| crystal | space group | system | method | remark | ΔE relative to the FM-initialized calculation [meV per Fe atom] |
|---|---|---|---|---|---|
| L12 PdFe3 | Pm-3m, no. 221 | without spin polarization | PBE | doubtful | 360.5 |
| BiFePbBaO6 | F-43m, no. 216 | without spin polarization | PBEsol | - | 1110 |
| iron gallium antimonide Fe6GaSb | P-6m2, no. 187 | without spin polarization | LDA | doubtful: it includes the strain energy of another functional's geometry | 76.05 |
| gamma′-Fe4N | Pm-3m, no. 221 | ferromagnetic (111) planes stacked antiferromagnetically | rSCAN | doubtful: it includes the strain energy of another functional's geometry | 243.5 |
| antiperovskite Fe3GaN | Pm-3m | spins alternating (111) planes | revPBE | doubtful: it includes the strain energy of another functional's geometry | 52.81 |
| iron carbide Fe2C | Pnnm, no. 58 | ferromagnetic (100) planes stacked antiferromagnetically | PBE | doubtful: it includes the strain energy of another functional's geometry | 194.6 |
| HfFe6Ge6 | P6/mmm | spins alternating (0001) planes | r2SCAN+rVV10 | doubtful: it includes the strain energy of another functional's geometry | -46.39 |
| tin iron germanide SnFeGe | Ima2, no. 46 | without spin polarization | PBE | - | 205.1 |